Calculated properties

Within r2SCAN+rVV10, the reaction HfCl4 → HfCl3* + Cl* at a full inhibitor layer of pivalic acid (bound by tBuCOOH + OH* → C5H9O2* + H2O; 3.3 per nm²) on amorphous HfO2 with 6.7 OH per 100 Å² of surface (1.19 nm² cell) (remark: one patch of a glass that a learned potential made) is found to have an atoms-in-molecules (AIM) charge of the reacting O atom at the transition state of -1.28 e and an atoms-in-molecules (AIM) charge of the reacting Cl atom at the transition state of -0.74 e.
Bis(ethylcyclopentadienyl)ruthenium adsorbed on a full inhibitor layer of butyltrihydroxysilane (bound by Si(nBu)(OH)3 → SiC4H11O3* + ½ H2; 5.4 per nm²) on clean (111) surface of copper (1.48 nm² cell, gas at 10 Pa) was studied in transition-state theory on r2SCAN+rVV10 (remark: not checked against measurements; the reference layer relaxed to a lower form; with estimated vibrations), where its lg θ_eq for molecular adsorption at 250 °C, with no reactions considered equals -10.0.